First-principles data

* amorphous In-Ga oxide (In:Ga = 3:1), 108 O atoms, defect-free, quenched sample 8: DFT-r2SCAN (remark: such values missed their lab check; a learned potential made the glass) mean size of the quadrupole coupling C_Q of ¹⁷O (over all) 3.34 MHz, mean size of the quadrupole coupling C_Q of ¹⁷O (over the 44 bonded to 3 metals) 4.68 MHz, mean size of the quadrupole coupling C_Q of ¹⁷O (over the 63 bonded to 4 metals) 2.36 MHz
* amorphous phase of In-Ga-Zn-O with 1:3:2 cation stoichiometry, 96 O atoms, quenched, defect-free, sample ID 8: HSE06 on r2SCAN geometries (remark: such values missed their lab check; a learned potential made the glass) mean size of the quadrupole coupling C_Q of ¹⁷O (over all) 4.27 MHz, mean size of the quadrupole coupling C_Q of ¹⁷O (over the 66 bonded to 3 metals) 4.95 MHz, mean size of the quadrupole coupling C_Q of ¹⁷O (over the 29 bonded to 4 metals) 2.72 MHz
* amorphous In-Zn oxide (In:Zn = 1:3), defect-free: HSE06 on r2SCAN geometries (remark: such values missed their lab check; a learned potential made the glass) mean size of the quadrupole coupling C_Q of ¹⁷O (mean over 7 quenched samples) 2.55 MHz, mean size of the quadrupole coupling C_Q of ¹⁷O (lowest of 7 quenched samples) 2.43 MHz, mean size of the quadrupole coupling C_Q of ¹⁷O (highest of 7 quenched samples) 2.69 MHz, scatter (1σ) of the mean size of the quadrupole coupling C_Q of ¹⁷O (over 7 quenched samples) 0.11 MHz, mean size of the quadrupole coupling C_Q of ⁶⁷Zn (mean over 7 quenched samples) 21.0 MHz, mean size of the quadrupole coupling C_Q of ⁶⁷Zn (lowest of 7 quenched samples) 19.4 MHz